hexagonal Au$_3$Pd(10$\bar{1}$0) slab (P6$_3$/mmc), slab thickness = 9.8 Å by r2SCAN+SOC → vacuum work function 5.3 eV
monoclinic La$_6$C$_2$N(010) slab (C2/m), slab thickness = 5.5 Å by r²SCAN → vacuum work function 2.6 eV
trigonal Sn$_3$Ge$_4$C(11$\bar{2}$0) slab (P3m1), slab thickness = 10.1 Å by WC → vacuum work function 4.5 eV
tetragonal Zn$_4$Cr(110) slab (I4/m), slab thickness = 8.4 Å by PBEsol → vacuum work function 4.2 eV